Crystal, Space group, Case, Theory, Remark, Formation energy [eV per atom], measured
Nb7Ni, I4/mmm, -, MACE-MPA-0 (machine-learned potential), -, 0.0, -
orthorhombic Ru4IrCu3Al8, Amm2, -, DFT-PBEsol, -, -0.6, -
trigonal GeTiS2Te2, P-3m1, -, RPA@r2SCAN, -, -0.5, -
rhombohedral Sb4S3, R-3m, -, DFT (LDA), doubtful: it includes the strain energy of another functional's geometry, -0.3, -
cubic Cs2PbF6, Fm-3m, -, DFT-PBEsol, -, -2.4, -
θ-Ni2Si, P63/mmc, -, DFT-r2SCAN, -, -0.5, "Ni2Si (anti-PbCl2 type, low-temperature form, Pnma): formation enthalpy -132 kJ/mol (298 K)"
MgCdZn2Te4, P3m1, -, r2SCAN+D3(BJ), doubtful: it includes the strain energy of another functional's geometry, -0.6, -
hexagonal Pd3InSn2, P6/mmm, "ordered, space group P6/mmm, 30% unlike pairs", revTPSS, doubtful: it includes the strain energy of another functional's geometry, -0.5, -